Computed values

RaPaO3 [Pnma]
functional: r2SCAN shifted to the HSE06 gap
theoretical absorption threshold measured from the band-gap energy: 0.47 eV
photon energy at which the direct absorption coefficient reaches 10 μm⁻¹: 6.66 eV
coefficient of direct absorption for 589 nm light: 0.25 per μm
maximum theoretical PV efficiency for a 0.5-micrometer-thick absorber (direct absorption only): 14.9 %

Ca3BiRu4O14 [R-3m]
functional: r2SCAN
C11: 307 GPa
C12: 102 GPa
C13: 100 GPa
C33: 304 GPa
C44: 92.2 GPa
C14: 8.7 GPa

alpha-CsHF2 [I4/mcm]
functional: r2SCAN
G: 7.6 GPa
modulus of elasticity in tension: 20.5 GPa
Poisson's ratio: 0.35
volumetric mass density: 3.91 g cm⁻³
K: 22.9 GPa
universal anisotropy index (5G_V/GR + KV/KR − 6): 0.91
experimental value: density = 3.86 g/cm³ (tetragonal, 298 K)

Eu₈(CN)(CN₂)₃I₉ [P3m1]
functional: r2SCAN+rVV10
average electron effective mass: 2.00 m₀

Cr2Rh3Pt3 [Pmmm]
functional: r2SCAN
logarithmic derivative of the magnetic moment with respect to volume: 1.05
K: 232 GPa

KTlCdBr₆ [P312]
functional: r2SCAN+rVV10
ΔEf: -1.04 eV atom⁻¹

BaNiAl₉ [P6₃/mmc]
functional: r2SCAN
ΔEf: -0.27 eV atom⁻¹

K₄TiO₄ [P-1]
functional: HSE06
theoretical lowest direct bandgap: 4.76 eV
theoretical fundamental gap including spin–orbit effects: 4.71 eV